Formula; Space group; System; Functional; Remark; Extrinsic diffusion activation energy (fixed vacancy concentration) [eV]
VN; P-6m2; Ir migration by the vacancy mechanism, on V's site, paired with a vacancy of V; optB86b-vdW on r2SCAN geometries; the same calculation in r2SCAN missed its lab check; 2.27
ruthenium monosilicide; Pm-3m; vacancy-mediated migration of silver, Si-site substitutional–vacancy pair, vacancy also on the Si site; optB86b-vdW on r2SCAN geometries; "the same calculation in r2SCAN missed its lab check; may not be converged with the cell's size"; 2.39
MoN; Pnma; Zn migration by the vacancy mechanism, on Mo's site, paired with a vacancy of Mo, axes b < c < a; r²SCAN; "this method missed its lab check; the perfect host can distort, which makes this less sure; a structure wasn't relaxed in its final electronic state"; 2.46
iridium dioxide; P42/mnm; vacancy-mediated migration of beryllium, Ir-site substitutional–vacancy pair, vacancy also on the Ir site; PBEsol on r2SCAN geometries; "the same calculation in r2SCAN missed its lab check; a structure wasn't relaxed in its final electronic state; a lower path may be missing"; 3.68
intermetallic ScAl; Pm-3m; vacancy-mediated migration of platinum, Sc-site substitutional–vacancy pair, vacancy also on the Sc site; optB86b-vdW on r2SCAN geometries; "the same calculation in r2SCAN missed its lab check; the whole cell distorts, so it may depend on the cell's size; may not be converged with the cell's size; an upper bound"; 0.89